[DD-PBE0 on HSE06 geometries] HfO2 (Pca21), Mg on Hf's site next to Ta on Hf's site, charge 0, spin 1/2, about C1 symmetry, nucleus: Hf with 7 O at 2.02 to 2.26 Å, 2.24 Å from the atom with the most spin (remark: this charge is never the stable one; the electron may be partly the host's own): spin-up minus spin-down electron count in the atom's Voronoi cell = -0.010 electrons